Compound & System & Method & Remark & Result \\
\hline
amorphous Ta$_2$O$_5$ with 4.7 OH/nm², functionalized by O-H* + MoO$_2$Cl$_2$ → O-MoO$_2$Cl* + HCl & reaction MoO2Cl* + H2 → MoHOCl(OH)*, 1.27 nm² surface unit cell & r²SCAN+rVV10 & not checked against measurements; one patch of a glass that a learned potential made; the precursor's own reaction is doubtful; the reference surface relaxed to a lower form; the slab has a lower form & E$_{TS}$ − E(separated reactants) 1.43 eV; ΔE$_{rxn}$ (separated reactants → adsorbed products) 0.22 eV \\
clean Ru(0001) & reaction Ru(dmbd)(CO)3 → Ru(dmbd)(CO)2* + CO* (Ru(dmbd)(CO)3 = tricarbonyl(2,3-dimethylbutadiene)ruthenium) at a full inhibitor layer of butanal (bound by butanal → C4H7O* + ½ H2; 3.8 per nm²), 1.57 nm² surface unit cell & r²SCAN+rVV10 & not checked against measurements; an unconfirmed saddle; the inhibitors move aside, over an unknown barrier; the top may be a constrained point on the way into the layer & E$_{TS}$ − E(separated reactants) 0.65 eV; surface reaction barrier starting from the adsorbed state 1.26 eV \\
clean W(110) & reaction [C5H4N]* + Hf(NMe2)4 → NMe2* + [C5H4N]Hf(NMe2)3* (Hf(NMe2)4 = tetrakis(dimethylamido)hafnium) at a full inhibitor layer of pyridine (bound by pyridine → C5H4N* + ½ H2; 4.7 per nm²), less one molecule per cell,, 1.48 nm² surface unit cell & optB88-vdW//r²SCAN+rVV10 & not checked against measurements; from a constrained structure, not a true saddle; the true top may be higher & E$_{TS}$ − E(separated reactants) 0.70 eV; surface reaction barrier starting from the adsorbed state 1.73 eV \\
GeS$_2$ with an amorphous structure & reaction Ge-S + H2O → Ge-OH + H-S of one molecule with one Ge-S bond, for one representative 2.26 Å Ge–S bond, attacked Ge coordinated by 4 S, leaving S by 2 Ge, Ge–S–Ge angle 82° & rev-vdW-DF2 on r²SCAN+rVV10 geometries & barely checked against measurements; a learned potential made the glass; probably about 0.2 eV too low, to judge by coupled cluster on molecules & transition-state energy relative to the gas-phase molecule and pristine glass 0.76 eV; activation energy E$_a$ from the lowest-energy pre-reaction state at the bond 0.77 eV \\
amorphous SiO$_2$ with 4.1 OH/nm² & reaction O-H* + Hf(MeCp)2Me(OMe) → O-Hf(MeCp)2Me* + MeOH (Hf(MeCp)2Me(OMe) = methoxo(methyl)bis(methylcyclopentadienyl)hafnium) at a full inhibitor layer of butylphosphonic acid (bound by BuPO3H2 + OH* → PC4H10O3* + H2O; 3.4 per nm²), 1.45 nm² surface unit cell & rev-vdW-DF2//r²SCAN+rVV10 & not checked against measurements; a higher saddle may lie on the way; a spectator ligand has slipped on or left its metal; an unconfirmed saddle; one patch of a glass that a learned potential made; the slab has a lower form & E$_{TS}$ − E(separated reactants) 2.59 eV; surface reaction barrier starting from the adsorbed state 3.55 eV; shift of the transition-state energy by the inhibitor, inhibited less uninhibited surface, each at its best site 3.32 eV \\
clean Si(001)-(2×1) with a single substitutional Ge in the top layer, at the nearest equivalent site not directly bonded to the reaction site & reaction PH3(g) → PH2* + H* (dissociative adsorption) at the two atoms of one dimer (bare Si and bare Si), surface cell area 2.36 nm² & r²SCAN+rVV10 & this method missed its lab check on barriers & saddle-point energy relative to the separated reactants -0.57 eV; activation energy of the reverse reaction 1.79 eV \\
Si(100)-2×1:H, with a single H on every dimer atom & reaction Si-H* + Ru(EtCp)(dmpd) → Si-Ru(dmpd)* + EtCpH (with further changes of bonds; Ru(EtCp)(dmpd) = (2,4-dimethylpentadienyl)(ethylcyclopentadienyl)ruthenium), 1.18 nm² surface unit cell & HSE06-D3(BJ)//r²SCAN+rVV10 & r2SCAN+rVV10 missed its lab check on barriers; a lower path may exist; the saddle covers only part of the step & E$_{TS}$ − E(separated reactants) 0.98 eV \\
CaMgSi$_2$O$_6$ with an amorphous structure & reaction Ca-O + H2O → Ca-OH + H-O of one molecule with one Ca-O bond, at one 2.36 Å bond picked as typical, with the attacked Ca bonded to 6 O, and the leaving O to 1 Si, 1 Mg and 1 Ca at angles of 104° and 129° to the bond & PBE0-D3(BJ) on r²SCAN+rVV10 geometries & barely checked against measurements; a learned potential made the glass; other bonds change too; probably about 0.2 eV too low, to judge by coupled cluster on molecules; the search is unsure in glasses with a metal; the attacked bond doesn't fully break & transition-state energy relative to the gas-phase molecule and pristine glass 1.06 eV; activation energy E$_a$ from the lowest-energy pre-reaction state at the bond 2.03 eV \\
TiN(100) (clean surface) & reaction [CHO2]* + MoO2Cl2 → Cl* + [CHO2]MoO2Cl* at a full inhibitor layer of HCOOH (bound by HCOOH → CHO2* + ½ H2; 5.6 per nm²), less one molecule per cell,, 1.78 nm² surface unit cell & r²SCAN+rVV10 & not checked against measurements & E$_{TS}$ − E(separated reactants) -1.26 eV; surface reaction barrier starting from the adsorbed state 1.16 eV; ΔE$_{rxn}$ (separated reactants → adsorbed products) -1.59 eV \\
clean Cu(111) & reaction Hf(NMe2)4 → C8H23HfN4* + H* (by C-H scission; Hf(NMe2)4 = tetrakis(dimethylamido)hafnium) at a full inhibitor layer of 1-hexyne (bound by BuCCH → C6H9* + ½ H2; 6.1 per nm²), less one molecule per cell,, 1.48 nm² surface unit cell & r²SCAN+rVV10 & not checked against measurements; a surface atom is drawn up, over an unknown barrier; from a constrained structure, not a true saddle & E$_{TS}$ − E(separated reactants) 2.99 eV; surface reaction barrier starting from the adsorbed state 3.80 eV \\
amorphous SiOCN with 11% H (modelled as Si40O40N18C10H14) & reaction Si-C + NH3 → Si-NH2 + H-C of one molecule with one Si-C bond, mean over 3 typical bonds & rev-vdW-DF2 on r²SCAN+rVV10 geometries & barely checked against measurements; the glass is a bond-switching model; probably about 0.2 eV too low, to judge by coupled cluster on molecules & transition-state energy relative to the gas-phase molecule and pristine glass 2.16 eV \\
amorphous Si$_{36}$N$_{22}$C$_{28}$H$_{54}$ (SiCN:H, [H] = 39 at.%) & reaction Si-H + CH3OH → Si-OCH3 + H2 of one molecule with one Si-H bond, lowest of all such bonds tested & r²SCAN+rVV10 & barely checked against measurements; the glass is a bond-switching model; probably about 0.2 eV too low, to judge by coupled cluster on molecules & transition-state energy relative to the gas-phase molecule and pristine glass 0.87 eV \\
non-crystalline Si$_3$N$_4$ with 4.3 surface NH$_2$ and 4.3 surface NH per square nanometer & reaction N-H* + Ru(EtCp)2 → N-Ru(EtCp)* + EtCpH (Ru(EtCp)2 = bis(ethylcyclopentadienyl)ruthenium) at a full inhibitor layer of butanal (bound by butanal → C4H8O*; 0.9 per nm²), 1.16 nm² surface unit cell & HSE06-D3(BJ)//r²SCAN+rVV10 & not checked against measurements; its edge-sharing tetrahedra may be unusually reactive; one patch of a glass that a learned potential made; the slab has a lower form & E$_{TS}$ − E(separated reactants) 1.58 eV; surface reaction barrier starting from the adsorbed state 2.76 eV; shift of the transition-state energy by the inhibitor, inhibited less uninhibited surface, each at its best site -0.10 eV; ΔE$_{rxn}$ (separated reactants → adsorbed products) 0.75 eV; E(separated products) − E(separated reactants) 1.77 eV \\
clean Mo(110) & reaction Mo(PhEt)2 → C16H19Mo* + H* (by C-H scission; Mo(PhEt)2 = bis(ethylbenzene)molybdenum) at a full inhibitor layer of butylphosphonic acid (bound by BuPO3H2 → PC4H10O3* + ½ H2; 5.9 per nm²), 1.54 nm² surface unit cell & rev-vdW-DF2//r²SCAN+rVV10 & not checked against measurements; from a constrained structure, not a true saddle; the inhibitors move aside, over an unknown barrier & E$_{TS}$ − E(separated reactants) 10.93 eV; surface reaction barrier starting from the adsorbed state 11.37 eV; shift of the transition-state energy by the inhibitor, inhibited less uninhibited surface, each at its best site 14.02 eV \\
amorphous HfO$_2$ with 6.7 OH/nm² & reaction [C4H9S]* + HfCp2Cl2 → Cl* + [C4H9S]Hf(C5H5)2Cl (HfCp2Cl2 = dichlorobis(cyclopentadienyl)hafnium) at a full inhibitor layer of butanethiol (bound by BuSH + OH* → C4H9S* + H2O; 3.3 per nm²), less one molecule per cell,, 1.19 nm² surface unit cell & rev-vdW-DF2//r²SCAN+rVV10 & not checked against measurements; from a constrained structure, not a true saddle; one patch of a glass that a learned potential made; the constraint may raise the top; the products lie above the transition state & E$_{TS}$ − E(separated reactants) 0.30 eV \\
hydroxylated monoclinic ZrO$_2$(-111) facet bearing 4.5 bridging OH groups per square nanometer & reaction O-H* + Ru(tmm)(CO)3 → O-Ru(CO)3(tmm·H)* (Ru(tmm)(CO)3 = tricarbonyl(trimethylenemethane)ruthenium) at a full inhibitor layer of (dimethylamino)trimethylsilane (bound by SiMe3(NMe2) + H* → SiC3H9* + C2H7N; 3.0 per nm²), less one molecule per cell,, 1.33 nm² surface unit cell & r²SCAN+rVV10 & not checked against measurements & E$_{TS}$ − E(separated reactants) 0.44 eV; surface reaction barrier starting from the adsorbed state 1.26 eV; shift of the transition-state energy by the inhibitor, inhibited less uninhibited surface, each at its best site 0.22 eV; ΔE$_{rxn}$ (separated reactants → adsorbed products) -0.01 eV \\
Cu2O(100) with 5.6 bridging OH per nm² (a model of copper's native oxide) & reaction O-H* + MoCl5 → O-MoCl4* + HCl at a full inhibitor layer of acetylacetone (enol) (bound by Hacac + OH* → C5H7O2* + H2O; 2.8 per nm²), less one molecule per cell,, 1.43 nm² cell & r²SCAN+rVV10 & not checked against measurements; an unconfirmed saddle & E$_{TS}$ − E(separated reactants) -1.75 eV; surface reaction barrier starting from the adsorbed state 0.97 eV; shift of the transition-state energy by the inhibitor, inhibited less uninhibited surface, each at its best site 0.49 eV \\
amorphous Al2O3 with 7.2 OH per nm² & reaction O-H* + Mo(PhEt)2 → O-Mo(PhEt)(PhEt·H)* (Mo(PhEt)2 = bis(ethylbenzene)molybdenum) at a full inhibitor layer of bis(dimethylamino)dimethylsilane (bound by SiMe2(NMe2)2 + H* → SiC4H12N* + C2H7N; 1.8 per nm²), less one molecule per cell,, 1.11 nm² cell & optB88-vdW//r²SCAN+rVV10 & not checked against measurements; an unconfirmed saddle; one patch of a glass that a learned potential made; the slab has a lower form & E$_{TS}$ − E(separated reactants) 0.01 eV; shift of the transition-state energy by the inhibitor, inhibited less uninhibited surface, each at its best site -0.02 eV \\
AlN with an amorphous structure & reaction Al-N + NH3 → Al-NH2 + H-N of one molecule with one Al-N bond, typical-bond average, N = 2 & PBE0-D3(BJ) on r²SCAN+rVV10 geometries & barely checked against measurements; a learned potential made the glass; probably about 0.2 eV too low, to judge by coupled cluster on molecules; the search is unsure in glasses with a metal; many such bonds gave no path; the molecule may have easier ways to react; at some sites the attacked bond doesn't fully break; at some sites it includes a lasting rearrangement of the glass & transition-state energy relative to the gas-phase molecule and pristine glass 3.24 eV \\
borophosphosilicate glass with a 3:2:14 molar ratio of boron to phosphorus to silicon (model composition Si$_{28}$B$_6$P$_4$O$_{75}$) & reaction B-O + HCl → B-Cl + H-O of one molecule with one B-O bond, at one 1.37 Å bond of the attacked BO3 unit, selected for low transition-state energy, the leaving O bridging 1 B and 1 Si at an angle of 118° & r²SCAN+rVV10 & barely checked against measurements; the glass is a bond-switching model; probably about 0.2 eV too low, to judge by coupled cluster on molecules; the attacked bond doesn't fully break & transition-state energy relative to the gas-phase molecule and pristine glass 0.73 eV; activation energy E$_a$ from the lowest-energy pre-reaction state at the bond 1.32 eV \\
amorphous silicon nitride with 20 at.% incorporated H (SiN:H, simulated as Si$_{44}$N$_{62}$H$_{26}$) & reaction Si-H + HBr → Si-Br + H2 of one molecule with one Si-H bond, typical-bond average, N = 3 & r²SCAN on r²SCAN+rVV10 geometries & barely checked against measurements; the glass is a bond-switching model; probably about 0.2 eV too low, to judge by coupled cluster on molecules; many such bonds gave no path & transition-state energy relative to the gas-phase molecule and pristine glass 2.06 eV; activation energy E$_a$ from the lowest-energy pre-reaction state at the bond 0.78 eV \\